At the r²SCAN+rVV10 level, the short-circuited RuO2(100)/Pca2_1-Hf0.5Zr0.5O2(001)/RuO2(100) heterostructure with each electrode terminated by its O plane (8 cation planes thick, ordered alloy, rutile RuO2 strained to fit the film, abrupt single-domain model, polarization counted from cubic fluorite, with 1/2 O added for each outermost cation at its top interface, polarized toward the top interface, at the interface that the polarization points away from) (remark: not checked against measurements) shows an interfacial separation (outermost film cations to first electrode plane) of 1.74 Å, an intralayer buckling of the electrode's 1st layer of 0.37 Å, an electrode Bader charge (half nearest the interface) of -0.42 e/nm², an avg. Bader charge, outermost film O of -1.00 e and a height of the film's outermost O atom relative to its last cation plane of 1.59 Å.

At the r²SCAN level, an O atom (bonded to 1 In and 2 Ga at 1.85 to 2.15 Å) in amorphous oxide of In and Ga in the atomic ratio 1:2 (defect-free quenched configuration #5) (remark: such values missed their lab check; a learned potential made the glass) shows a ¹⁷O C_Q of 5.57 MHz and an asymmetry parameter of the nuclear quadrupole interaction of 0.76.